Calculated properties

- free-standing (010) slab of polar orthorhombic (Pca21) HfO2 with 6 cation layers, polar axis c, with 2 × (O replaced by NH) on each face per 26 Å² cell: r²SCAN+rVV10 (remark: not checked against measurements; the bare film is only metastable; sensitive to the arrangement of H) change in ionisation energy from the bare film (from the bulk band edge, mean of both faces) -1.62 eV
- OH-terminated amorphous InGaZnO4 (6.9 OH nm⁻²), band of the Ga-O stretch of OH bonded to two Ga (mixed with the In-O stretch of OH bonded to Ga and In; the lower in wavenumber of 2 such; one mode per cell) at the reacting site after the step O-GaMe2* + H2O → O-GaMe(OH)* + CH4 (earlier: GaMe3 binds at O-H and loses Me as CH4), 1.2 nm² cell: PBEsol (remark: not checked against measurements; one small patch, and a learned potential made the glass; the product may have lower forms; less sure, as it couples to atoms that were held; rough, from few k-points) infrared intensity (per cell, summed over both in-plane directions) 53 km/mol
- elementary step HCHO(ads) → CH2(ads) + O(ads) on Mo(110) at a toluene precoverage of 1.1 nm⁻², 1.75 nm² cell: RPBE//rev-vdW-DF2 activation barrier from the adsorbed reactant 0.41 eV, reverse activation barrier from the separately adsorbed products 1.86 eV
- reaction HCHO* → HCO* + H* on Ru(0001) precovered with 1.3 DMPD per nm², 1.59 nm² cell, dmpd: 2,4-dimethylpentadienyl: harmonic transition-state theory on r²SCAN+rVV10//rev-vdW-DF2 (remark: the same calculation in rev-vdW-DF2 missed its lab check on clean surfaces' barriers; any barrier to entering the layer is left out) log10 of the reaction probability per collision from the gas (300 °C, if the layer doesn't block it) 0.0